First-principles data

| crystal | case | theory | remark | core-level Al 2p binding energy (from the valence band maximum of orthorhombic Hf0.5Zr0.5O2, calibrated to one measured line) [eV] |
|---|---|---|---|---|
| orthorhombic Hf0.5Zr0.5O2(100) on amorphous SiO2 | added Al atom (bonded to 5 O at 1.72 to 1.95 Å; 0.2 Å into the amorphous SiO2 from the interface) at an O vacancy with 2 Al in place of Zr and Hf beside it (charge -2; 0.8 Å into the orthorhombic Hf0.5Zr0.5O2 from the interface) in a stack | PBEsol ΔSCF on HSE06 geometries | atoms' shifts narrowly missed their lab check; one small model of the interface; the alloy is an ordered stand-in; includes a wider rearrangement of the stack; atoms move off their sites | 72.21 |